DFT results

GaAlZn2Au4La2 [#21] was studied in DFT (LDA), where its density of states N(E) averaged over approximately EF ± 0.4 eV equals 0.619 states/eV per atom.
A neutral germanium antisite on the tin site (next to 3 Ge and 1 Sn) in ordered Sn0.25Si0.25Ge0.5 [#6] (32-atom supercell, referenced to the pure elements) was studied in optB88-vdW (remark: doubtful: it includes the strain energy of another functional's geometry), where its formation energy equals -0.28 eV.
The (110) surface of Nb2Ru3Al [P4/mmm] (8.8 Å film) was studied in WC, where its workfunction equals 4.23 eV.
Within DFT-HSE06, tin substituting for gallium (site 2 of 3) in AlGa3BAs5 [#8] (site fraction 1/15) (remark: doubtful: it includes the strain energy of another functional's geometry) is found to have a substitution energy E_sub of 1.87 eV.
A (010) film of LaNi2Zn5 (about 7 Å thick (on the ordered crystal's own axes), with Hg for the outermost Zn) was studied in DFT-r2SCAN (remark: doubtful), where its density of states N(E) averaged over approximately EF ± 0.2 eV equals 0.550 states/eV per atom.
Within HISS+SOC, the (100) surface of BeTl2SiTe4 [I-42m] (8.3 Å film) is found to have a calculated bandgap energy of 0.87 eV.
Within WC, Cu8SnGe [P422] (remark: doubtful: it includes the strain energy of another functional's geometry) is found to have a formation enthalpy of 0.13 eV/atom.
CrTa2S6 [#162] was studied in rev-vdW-DF2, where its magnetic moment per atom equals 0.22 μB/atom.
Within MACE-MPA-0+D3(BJ) (machine-learned potential), C substituting for N (site 1 of 6) in Sc4InAlN6 [P3m1] (1 in 24) is found to have a substitution energy E_sub of 3.53 eV.
Within vdW-DF-cx, Ni5GaSe2 [I4/mmm] (remark: doubtful: it includes the strain energy of another functional's geometry) is found to have a formation enthalpy of -0.29 eV/atom.
Within DFT-PBEsol, a (100) slab of ordered Ge0.25Si0.75 [#115] (9.7 Å layer with hydrogen surface passivation) is found to have an electron affinity (EA) of 3.67 eV.
A (010) slab of ordered ZnGa1.5Al1.5 [#71] (film thickness 9.9 Å) was studied in DFT-r2SCAN, where its workfunction equals 4.48 eV.